compound, symmetry, system, functional, remark, result
orthorhombic NiMo4, Fmmm, -, SevenNet-0 (machine-learned potential), -, volume per atom 15 Å3/atom
cubic GaIrTiCa, F-43m, -, r2SCAN meta-GGA, -, electron effective mass 0.96 m0
In2GaBN4, Amm2, -, DFT (PBEsol), -, volume per atom 12 Å3/atom
cubic Mn23Si6, Fm-3m, at 1.5 GPa, DFT (PBEsol), -, net spin moment 0.7 μB per atom
rhombohedral Zn3La4, R-3, -, PET-MAD-S 1.6 (machine-learned potential), without LO-TO splitting, highest optical phonon frequency at Γ 128 cm⁻¹
hexagonal Zr4B2SbS, P-6m2, -, vdW-DF, -, density of states within about 0.2 eV of the Fermi energy 0.422 states/eV per atom
Y2AsSb, P3m1, at 6 GPa, r2SCAN+rVV10, -, density of states within about 0.2 eV of the Fermi energy 0.147 states/eV per atom
rhombohedral Pd4Au, R-3m, -, EAM (force field), -, lowest optical-branch frequency at the BZ center (negative for an imaginary mode) 42.02 cm⁻¹
orthorhombic Pd2Co20FeMn, Amm2, -, SevenNet-0 (machine-learned potential), -, E_f 0.0 eV per atom
cubic AlNiMoTa, F-43m, -, HSE06 hybrid DFT, -, calculated energy gap 0.0 eV
cubic Au3AsSe4, P-43m, -, DFT-LDA, -, E_f 0.1 eV per atom
trigonal Hg2Cd2STe3, P3m1, -1% biaxial strain in the (0001) plane, r2SCAN meta-GGA, -, E_strain 1.518 meV per atom; ⟨σ∥⟩ (tension positive) -0.745 GPa
Sc2Co3Ga, R-3m, -, r2SCAN meta-GGA, -, density of states within about 0.2 eV of the Fermi energy 1.104 states/eV per atom
MoNbS4, -, 2D slab, GFN1-xTB (tight binding), -, density of states within about 0.2 eV of the Fermi energy 0.848 states/eV per atom
rhombohedral Ga4NiCo2Ir, R-3m, -, DFT (PBEsol), -, elastic stiffness constant C13 133.4 GPa; elastic stiffness constant C33 337.8 GPa; elastic stiffness constant C44 50.66 GPa; maximum site-projected spin moment 0.551 μ_B; νH 0.358; longitudinal sound velocity vl (polycrystalline) 5.072 km/s
orthorhombic Sr3GeO, Pnma, -1.2% uniaxial strain along [010], evGW0@r2SCAN, "doubtful: the k-mesh, or the interpolation on it, may be too coarse", calculated energy gap 0.8 eV
orthorhombic Ag3PdLa4, Pmm2, +1.5% biaxial strain in the (001) plane, LDA (VWN), -, calculated energy gap 0.0 eV
trigonal Al2Cr3MoC2, P3m1, -0.5% biaxial strain in the (10-10) plane, HSE06 hybrid DFT, -, density of states within about 0.2 eV of the Fermi energy 0.324 states/eV per atom; E_strain 0.843 meV per atom; ⟨σ∥⟩ (tension positive) -2.368 GPa
La3Y2LuO9, P3m1, "-2.25% biaxial strain in the (10-10) plane, other dimensions held", r2SCAN+rVV10, -, calculated Eg^dir 3.905 eV
rhombohedral Ga4BN4As, R3m, at 1 GPa, r2SCAN+rVV10, -, density of states within about 0.2 eV of the Fermi energy 0.109 states/eV per atom
tetragonal Ti2FeSi2, P4/mbm, +1.5% biaxial strain in the (100) plane, PET-OMat-S (machine-learned potential), -, volume per atom 14 Å3/atom
trigonal IrLaSbO6, P312, -, r2SCAN meta-GGA, -, volume per atom 14 Å3/atom
Cu2ZnGeTe4, I-4, at 1.5 GPa, vdW-DF2, -, volume per atom 30 Å3/atom
tetragonal CuAu3Cr2, P4/mmm, -, DFT (PBEsol), not the ground state, volume per atom 15 Å3/atom